Simulation summary

Task: estimate the r²SCAN result for Ba2Ni3 (space group P-3m1).
Answer: density 5.38 g/cm³, cohesive energy 3.62 eV/atom and states at Fermi level 0.74 per eV per atom

Task: estimate the r²SCAN result for IrPS (space group P213).
Answer: density 9.31 g/cm³, energy above competing phases 14 meV/atom and cohesive energy 5.36 eV/atom
Measurements on IrPS (pyrite type) find a density of 9.4 g/cm³ (298 K, X-ray density).

Task: estimate the r²SCAN result for Ba2Ca2TlAs (space group P4mm).
Answer: density 4.85 g/cm³, energy above competing phases 29 meV/atom, cohesive energy 2.98 eV/atom and states at Fermi level 0.23 per eV per atom

Q: What does r²SCAN give for In7GeIrO7 (space group R3m)?
A: The density is 7.49 g/cm³, the energy above competing phases is 42 meV/atom and the cohesive energy is 4.37 eV/atom.

Q: What does r²SCAN+rVV10 give for In2S3 (indium sulfide) (space group Fddd)?
A: The density is 4.78 g/cm³, the energy above competing phases is 26 meV/atom and the cohesive energy is 3.65 eV/atom.
Experiment gives In2S3 (I41/amd) a density of 4.63 g/cm³ and a cohesive energy of 3.45 eV per atom (heats of formation).

Task: estimate the GGA-PBEsol result for ZrGeAs (space group P4/nmm).
Answer: density 7.19 g/cm³ and states at Fermi level 0.32 per eV per atom

Q: What does r²SCAN give for Ag2AlBS4 (space group I-4)?
A: The density is 4.25 g/cm³, the energy above competing phases is 27 meV/atom and the cohesive energy is 4.03 eV/atom.

Q: What does r²SCAN+rVV10 give for KGeBr3 (potassium germanium bromide) (space group R3c)?
A: The density is 3.45 g/cm³ and the cohesive energy is 3.02 eV/atom.

Q: What does r²SCAN give for cubic rubidium telluride?
A: The density is 3.17 g/cm³, the energy above competing phases is -168 meV/atom and the cohesive energy is 2.46 eV/atom.
Experiment gives Rb2Te (phase not stated) a density of 3.62 g/cm³ (pycnometric).

Task: estimate the r²SCAN result for LuZrPd2 (space group Fm-3m).
Answer: density 10.32 g/cm³, energy above competing phases 74 meV/atom, cohesive energy 5.30 eV/atom and states at Fermi level 0.69 per eV per atom

Q: What does r²SCAN give for BaSrH3 (space group P-6m2)?
A: The density is 4.04 g/cm³, the energy above competing phases is 84 meV/atom, the cohesive energy is 2.67 eV/atom and the states at Fermi level is 0.07 per eV per atom.

Q: What does r²SCAN give for SrZrN2 (space group P4/mmm)?
A: The density is 5.08 g/cm³, the energy above competing phases is 620 meV/atom, the cohesive energy is 5.21 eV/atom and the states at Fermi level is 0.44 per eV per atom.

Task: estimate the GGA-PBEsol result for Li2CaSnS4 (space group Pmn21).
Answer: density 2.69 g/cm³

Task: estimate the r²SCAN+rVV10 result for K2I3Br (space group C2/m).
Answer: density 3.50 g/cm³, energy above competing phases 65 meV/atom and cohesive energy 2.45 eV/atom

Task: estimate the r²SCAN result for TiGeSi (space group Cmcm).
Answer: density 5.43 g/cm³, cohesive energy 4.89 eV/atom and states at Fermi level 0.228 per eV per atom

Q: What does r²SCAN+rVV10 give for KVMoO6 (space group Pnma)?
A: The density is 3.75 g/cm³, the energy above competing phases is 11 meV/atom and the cohesive energy is 5.58 eV/atom.

Q: What does r²SCAN give for ScBeAsSe (space group P3m1)?
A: The density is 4.50 g/cm³, the energy above competing phases is 93 meV/atom and the cohesive energy is 4.48 eV/atom.

Q: What does r²SCAN give for CaBi2Sb2O9 (space group Fmm2)?
A: The density is 7.46 g/cm³, the energy above competing phases is 62 meV/atom and the cohesive energy is 4.41 eV/atom.

Task: estimate the r²SCAN result for Li2PtSi3 (space group P63/mmc).
Answer: density 5.64 g/cm³, energy above competing phases -57 meV/atom, cohesive energy 4.33 eV/atom and states at Fermi level 0.03 per eV per atom

Q: What does r²SCAN+rVV10 give for MgIBr (space group P3m1)?
A: The density is 4.21 g/cm³, the energy above competing phases is 25 meV/atom and the cohesive energy is 3.03 eV/atom.

Q: What does r²SCAN+rVV10 give for BaCN2 (barium cyanamide) (space group R-3m)?
A: The density is 3.65 g/cm³ and the cohesive energy is 5.83 eV/atom.
Experiment gives BaCN2 (orthorhombic, Pn21a or Pnma) a density of 3.11 g/cm³ (single crystal, X-ray density, X-ray diffraction).

Q: What does r²SCAN+rVV10 give for LuAgCdSe3 (space group Imm2)?
A: The density is 7.65 g/cm³, the energy above competing phases is 55 meV/atom and the cohesive energy is 3.96 eV/atom.

Task: estimate the r²SCAN result for Re4Pt3 (space group P4/mmm).
Answer: density 19.74 g/cm³, energy above competing phases 600 meV/atom, cohesive energy 6.37 eV/atom and states at Fermi level 0.77 per eV per atom

Q: What does r²SCAN give for K2Pt2B (space group I4cm)?
A: The density is 5.24 g/cm³, the energy above competing phases is -49 meV/atom, the cohesive energy is 4.22 eV/atom and the states at Fermi level is 0.29 per eV per atom.